Simulation summary

| Crystal | Case | Method | Remark | Reaction energy of the ligand's uptake [eV] |
|---|---|---|---|---|
| surface-fluorinated α-Al2O3(0001), 15.3 F nm⁻² | reaction Al* + F* + HBr(g) → AlBr* + HF(g) at a top Al atom (originally bonded to 3 O and 3 F), 1.37 nm² slab cell | RPBE//r2SCAN+rVV10 | not checked against measurements | 1.62 |